Calculated properties

lithium and titanium co-doped GaN, hexagonal BN-like polymorph with planarity enforced, 2.08% and 4.17% of cation sites respectively, cell and ions relaxed to zero stress, single Ga<sub>45</sub>Ti<sub>2</sub>LiN<sub>48</sub> SQS cell
functional: r2SCAN+rVV10
mean q<sub>B</sub>(Ga): 1.71 e
mean q<sub>B</sub>(Ti): 2.06 e
mean q<sub>B</sub>(Li): 0.88 e
mean q<sub>B</sub>(N): -1.70 e

hydroxylated monoclinic HfO<sub>2</sub>(-111) with 2.3 terminal OH, 2.3 bridging OH and 2.3 H<sub>2</sub>O per nm², reaction O-H* + GaMe3 → O-GaMe2* + CH4 (first ligand exchange), in-plane supercell area 1.31 nm²
functional: HSE06-D3(BJ)//r2SCAN+rVV10
remark: not checked against measurements
reaction energy ΔE, separated reactants → separated products: -2.09 eV
E(separated products, best site found) − E(separated reactants): -2.22 eV
product-complex energy relative to the separated reactants (products adsorbed, not yet desorbed): -2.39 eV
ΔE<sub>des</sub> of the gaseous product: 0.30 eV

amorphous-phase GeSe<sub>2</sub>, reaction Ge-Se + H2S → Ge-SH + H-Se of one molecule with one Ge-Se bond, at one 2.39 Å bond picked as typical, with the attacked Ge bonded to 4 Se, and the leaving Se to 1 Se and 1 Ge at an angle of 102° to the bond
functional: PBE0-D3(BJ) on r2SCAN+rVV10 geometries
remark: not checked against measurements; a learned potential made the glass; includes a lasting rearrangement of the glass
insertion energy of the intact molecule from the gas phase to a site beside the bond in the empty glass: 0.63 eV

SiO<sub>2</sub>/Si(110) interface, O atom (bonded to 3 Si at 1.75 to 1.81 Å; 2.5 Å from the defect's centre; 0.4 Å into the Si from the interface) at interstitial H (charge +1; 0.1 Å into the amorphous SiO2 from the interface) in a stack
functional: HSE06 ΔSCF
remark: atoms' shifts narrowly missed their lab check; one small model of the interface; includes this model's interface dipole
O 1s CLS vs. mean BE inside defect-free a-SiO<sub>2</sub>: 1.18 eV

In-Ga-Zn oxide (amorphous, 3:1:1 metal atomic ratio), Ga atom (bonded to 4 O at 1.82 to 1.89 Å), quenched, defect-free, sample ID 7
functional: HSE06 on r2SCAN geometries
remark: such values missed their lab check; a learned potential made the glass; the sign means little, as η is near 1
nuclear quadrupole coupling constant C_Q of ⁷¹Ga: -14.4 MHz

gaseous PdH2, name: palladium dihydride
functional: G0W0@ωB97X-D3(BJ)//ωB97X-D3(BJ)
remark: not checked against measurements; a species has a lower, rearranged form
binding energy of occupied level 7, counted from the highest, with levels of like energy grouped: 12.5 eV
binding energy of occupied level 8, counted from the highest, with levels of like energy grouped: 13.2 eV
binding energy of occupied level 9, counted from the highest, with levels of like energy grouped: 14.2 eV

a-InZnO (In:Zn = 5:1), O atom (bonded to 2 In and 1 Zn; 3.66 Å from the defect) at interstitial H (charge -1; as H on metal; nearest metals In at 1.9 Å, In at 1.9 Å, In at 3.1 Å, In at 3.3 Å and Zn at 3.4 Å)
functional: HSE06 on r2SCAN geometries
remark: such values missed their lab check; a learned potential made the glass; usually not the lowest form at this charge
C_Q(¹⁷O): 5.11 MHz

In-Ga-Zn oxide (amorphous, 1:1:2 metal atomic ratio), Ga atom (bonded to 4 O; 3.65 Å from the defect) at an O vacancy with one H 3.1 Å away (charge -1; as H on metal; the missing O was bonded to 2 Ga and 1 Zn; the metals nearest to the vacant site are In at 1.8 Å, Zn at 2.1 Å, Ga at 2.7 Å, In at 3.0 Å and Ga at 3.1 Å)
functional: HSE06 on r2SCAN geometries
remark: such values missed their lab check; a learned potential made the glass; it may ionize in a larger cell; metals trap two of the electrons, and in HSE06 such forms are almost never as stable as charge +1
nuclear quadrupole coupling constant C_Q of ⁷¹Ga: -34.0 MHz

C<sub>2</sub>H<sub>6</sub>* → 2 CH<sub>3</sub>* on Al-terminated NiAl(100)
functional: optB88-vdW//rev-vdW-DF2
remark: the same calculation in rev-vdW-DF2 missed its lab check
energy barrier for the surface reaction from the adsorbed initial state: 2.07 eV
transition-state energy referenced to the vapour-phase reactant: 1.84 eV

β-Ga2O3 (C2/m), Bi on Ga's site, octahedral Ga site, neutral, averaged over directions
functional: HSE06 (partly with r2SCAN force constants) + T-matrix and Boltzmann transport
remark: the same calculation in r2SCAN missed its lab check
κ<sub>L</sub> at 300 K with 1 × 10¹⁷ defects/cm³: 16.2 W/(m K)
phonon thermal conductivity at 300 K and a defect density of 1 × 10¹⁸ cm⁻³: 16.1 W/(m K)
lattice thermal conductivity at 300 K for a defect concentration of 1 × 10¹⁹ cm⁻³: 15.0 W/(m K)
phonon thermal conductivity at 300 K and a defect density of 1 × 10²⁰ cm⁻³: 11.0 W/(m K)
phonon heat conductivity for 1 × 10²¹ defects per cubic centimeter at 300 K: 5.31 W/(m K)

amorphous Ga-Zn oxide (Ga:Zn = 1:1), O atom (bonded to 2 Ga and 1 Zn; 3.50 Å from the defect) at an O vacancy (charge +2; the missing O was bonded to 1 Ga and 3 Zn; nearest metals Ga at 2.1 Å, Zn at 2.2 Å, Zn at 2.3 Å, Zn at 2.4 Å and Zn at 3.7 Å)
functional: LAK on r2SCAN geometries
remark: such values missed their lab check; a learned potential made the glass; the sign means little, as η is near 1
C_Q(¹⁷O): -3.63 MHz

bare Cu(111), surface Cu atom (bonded to 9 Cu, and to 2 C of the adsorbate; 0.2 Å above the adsorbate-free surface's top heavy atom) beside the adsorbed product of the step Et* → CH2=CH2* + H* (earlier: Et is adsorbed alone), coverage 1.14 per nm²
functional: r2SCAN on r2SCAN+rVV10 geometries
remark: the product may have lower forms
net Bader charge of the copper atom in the ground state: 0.13 e
q<sub>Bader</sub>(Cu) with the core hole (hole charge included): 0.60 e

Si<sub>0.5</sub>Ge<sub>0.5</sub>(100) with every Si–Ge dimer saturated by OH (on Si) and H (on Ge), adjacent dimers in a row oppositely oriented, C atom (in C8H25N4Zr; bonded to 3 H and N; one of 8 alike) of reacted Zr(NMe2)4 (turned into C8H25N4Zr (with H from the slab, on O)), surface coverage 0.82 nm⁻²
functional: HSE06 ΔSCF on r2SCAN+rVV10 geometries
remark: not checked against measurements; one random arrangement of the alloy; other products may be lower
C 1s core-level binding-energy shift relative to C bonded to 3 H and N in gaseous Zr(NMe2)4, averaged over 8 such atoms: -0.55 eV

WOCl<sub>4</sub>(ads) on Si-terminated t-WSi<sub>2</sub>(112) (O precoverage = 12.1 nm⁻²), slab cell with a surface area of 1.24 nm²
functional: RPBE//rev-vdW-DF2
remark: the same calculation in rev-vdW-DF2 missed its lab check on clean surfaces; the surface itself rearranges; it may split as it lands; an adsorbed state may be short-lived; may include a further rebuilding of the surface; the clean surface was searched harder than the layer; it binds differently on the clean surface
change in adsorption energy relative to the clean surface (positive = weaker binding): 0.74 eV

In-Ga-Zn oxide (amorphous, 1:3:6 metal atomic ratio), O atom (bonded to 2 In and 2 Zn; 3.24 Å from the defect) at an O vacancy (charge +2; the missing O was bonded to 3 In and 1 Zn; nearest metals Zn at 2.4 Å, In at 2.4 Å, In at 2.5 Å, In at 2.7 Å and In at 2.9 Å)
functional: LAK on r2SCAN geometries
remark: such values missed their lab check; a learned potential made the glass; includes a lasting rearrangement of the glass
C_Q(¹⁷O): 2.43 MHz

N_O defect near the interface between amorphous Al<sub>2</sub>O<sub>3</sub> and the amorphous InGaZn<sub>4</sub>O<sub>7</sub> beneath it, 1.0 Å from interface 1 in a-InGaZn<sub>4</sub>O<sub>7</sub>, coordinated by 1 Al, 2 Ga and 1 Zn
functional: TASK
remark: one site in one model; one charge is only metastable; the glass itself may hold the carrier; includes a wider rearrangement of the stack; the same calculation in HSE06 missed its lab check
+1/0 trap level above the valence band edge of amorphous InGaZn<sub>4</sub>O<sub>7</sub>: -0.33 eV

Si-O bond breaking by HF<sub>2</sub>⁻(aq) in SiO<sub>2</sub> modeled as a SiF<sub>3</sub>-OSiH<sub>3</sub> cluster, microsolvated by 4 extra waters, 1 mol/L etchant, associative route
functional: r2SCAN-D4/SMD//B3LYP-D4
remark: this method missed its lab check
ΔG of the reactant complex vs. separated reactants (25 °C): 16.2 kJ mol⁻¹
activation free energy ΔG‡ from the isolated reactants to TS1 at 25 °C (H transfer with formation of the Si-F bond): 23.7 kJ mol⁻¹
G(first intermediate, adduct) − G(separated reactants) at 25 °C: -25.3 kJ mol⁻¹
free energy of the second transition state (Si-F bond formation with 3 hydrogen transfers) with respect to the isolated reactants at 25 °C: -4.6 kJ mol⁻¹
relative free energy at 25 °C of the adduct formed as the second intermediate, with the sum of the isolated reactants set to zero: -50.5 kJ mol⁻¹
Gibbs free energy change from the isolated reactants to transition state 3 (silicon–oxygen bond scission) at 25 °C: -23.4 kJ mol⁻¹

GaN (P6<sub>3</sub>mc), In_Ga at a perfect a-type screw dislocation in the basal plane, Burgers vector 1/3⟨11-20⟩, line along ⟨11-20⟩, core structure: shuffle set, in the middle of a six-membered ring, one defect per 12.7 Å of line
functional: r2SCAN
remark: this method missed its lab check in Si
E<sub>b</sub> to the dislocation (q = 0, E<sub>b</sub> > 0 attractive): 0.81 eV

In-Ga-Zn oxide (amorphous, 1:4:1 metal atomic ratio), O atom (bonded to 2 Ga and 1 Zn; 2.81 Å from the defect) at interstitial H (charge +1; as a hydroxyl; nearest metals Ga at 2.3 Å, Ga at 2.4 Å, Ga at 2.7 Å, Ga at 3.0 Å and Ga at 3.0 Å)
functional: r2SCAN
remark: such values missed their lab check; a learned potential made the glass
C_Q(¹⁷O): 3.92 MHz
quadrupole asymmetry parameter η: 0.55

amorphous HfO2 on amorphous SiO2, Si atom (bonded to 4 O at 1.58 to 1.72 Å; 4.2 Å from the defect's centre; 0.9 Å into the amorphous SiO2 from the interface) at interstitial H (charge +1; 0.9 Å into the amorphous SiO2 from the interface) in a stack
functional: HSE06 ΔSCF
remark: atoms' shifts narrowly missed their lab check; one small model of the interface; the frozen core made Si's shifts 12% too large in test molecules
Si 2p CLS vs. mean BE inside defect-free a-SiO<sub>2</sub>: -0.06 eV

Nb at the Σ5 (210)[001] symmetric tilt grain boundary in fcc Rh, one solute atom per 0.81 nm²
functional: RPBE
remark: only its sign in r2SCAN was checked against measurements
Rice-Wang change in cleavage work per impurity atom (negative when embrittling), impurity at its minimum-energy site on either cleaved surface: -0.19 eV

protonolysis reaction ZnH(C<sub>2</sub>H<sub>5</sub>)(g) + H<sub>2</sub>(g) → ZnH<sub>2</sub>(g) + C<sub>2</sub>H<sub>6</sub>(g)
functional: ωB97M-V//ωB97X-D3(BJ)
remark: this method missed its lab check on activation energies
298 K activation enthalpy for the singlet channel measured from the separated-reactant asymptote: 164.3 kJ mol⁻¹

an O vacancy with added N near the interface of amorphous SiO2 on amorphous InGaZnO4, 2.2 Å into the amorphous InGaZnO4 from interface 2
functional: r2SCAN
remark: one site in one model; the glass itself may hold the carrier; the same calculation in HSE06 missed its lab check
0/-1 trap level above the valence band edge of amorphous InGaZnO<sub>4</sub>: 1.43 eV

BeO (P6<sub>3</sub>mc), wurtzite, (10-10)[-12-10] shear, all other stress components relaxed
functional: RPBE
remark: not checked against measurements
engineering shear strain at peak shear stress: 28 %